With r2SCAN, we obtain for AgPb₂IrO₆ in R3 a magnetic moment of 0.0 μ_B/atom.
With r2SCAN+U, we obtain for Na₂LiPuCl₆ in R3 a magnetic moment of 0.5 μ_B/atom.
With r2SCAN, we obtain for FeCo₂ZnC in C2/m a magnetic moment of 0.0 μ_B/atom.
Calculations on RbNiH3 in P63/mmc with r2SCAN yield a magnetic moment of 0.0 μ_B/atom.